[MS1] monoclinic HfZr₂SSe₅ in Cm, No. 8: hole mass (harmonic mean over directions) = 0.303 m_e
[r2SCAN+D3(BJ)-ATM] tetragonal Ag₂SbAlSe₄ in I4̄, No. 82: hole mass (harmonic mean over directions) = 0.585 m_e
[SCAN+rVV10] triclinic Hg₂I₄BrCl in P1, No. 1 (remark: doubtful): hole mass (harmonic mean over directions) = 1.949 m_e
[LDA] rhombohedral SrCaNBr in R3̄m, No. 166 (remark: doubtful): hole mass (harmonic mean over directions) = 2.016 m_e
[PBEsol] N2H8AtCl in F-43m: hole mass (harmonic mean over directions) = 1.914 m_e, highest zone-centre vibration of the computed cell = 3126 cm⁻¹, energy of mixing from NH4At and NH4Cl in the P-43m structure = 27.67 meV/atom
[PBEsol] tetragonal Li₂AlBS₄ in I4̄, No. 82: hole mass (harmonic mean over directions) = 0.576 m_e, shear modulus (Hill average) = 26.55 GPa, Young's modulus (Hill average) = 69.09 GPa, elastic constant C11 = 92.83 GPa, elastic constant C12 = 30.04 GPa
[PBEsol] tetragonal MgIn₂GeN₄ in I4̄2m, No. 121: hole mass (harmonic mean over directions) = 0.271 m_e, shear modulus (Hill average) = 65.20 GPa, Young's modulus (Hill average) = 169.9 GPa, elastic constant C11 = 203.0 GPa, elastic constant C12 = 110.2 GPa
[PBEsol] rhombohedral SnB₂TiSe₆ in R3̄, No. 148 (remark: doubtful: the gap is so narrow that the bands may be inverted): hole mass (harmonic mean over directions) = 0.315 m_e
[PBEsol] trigonal LaYCu₂O₄ (lanthanum yttrium copper oxide) in P3̄m1, No. 164 (remark: doubtful): hole mass (harmonic mean over directions) = 2.392 m_e
[r2SCAN+D3(BJ)-ATM] orthorhombic Li₂AcBSe₂S₂ in Fmm2, No. 42: hole mass (harmonic mean over directions) = 0.726 m_e, highest zone-centre vibration of the computed cell = 643.1 cm⁻¹, energy of mixing from Li2AcBS4 and Li2AcBSe4 in the I-42m structure = 1.255 meV/atom
[r2SCAN] tetragonal Cs₃RbNa₄Se₂Te₂ in I4mm, No. 107: hole mass (harmonic mean over directions) = 1.088 m_e, highest zone-centre vibration of the computed cell = 200.2 cm⁻¹, energy of mixing from Rb2Na2SeTe and Cs2Na2SeTe in the P4mm structure = 0.828 meV/atom
[BEEF-vdW] Rh4S3OCl4 in P3m1 (remark: doubtful: it relaxed to a cell whose proportions differ from the given one's by over 8%): hole mass (harmonic mean over directions) = 2.537 m_e